Crystal	Space group	Case	Functional	Density of states within about 0.2 eV of the Fermi energy [states/eV per atom]
SbInPAs	#160	-	OFR2	0.143
UNi₂	#63	-	PBEsol	1.938
Al3Y3AgCuZn	P-6	on the lattice of Mg3Y3AgCuZn	mBEEF	0.481
In₄NAs₃	#25	fixed In₄NP₃ cell	TPSS	0.041